DFT results

Calculations on BiIn5Ni2Pd2 [P3m1] with GGA-PBEsol yield a formation energy of -0.25 eV/atom.
With SevenNet-0 (machine-learned potential), we obtain for AlB2-type B2Ti (shear strain of +1.12% between the [1-100] and [11-20] directions) an E(ε) − E(0) of 0.432 meV per atom and a shear stress component of 1.442 GPa.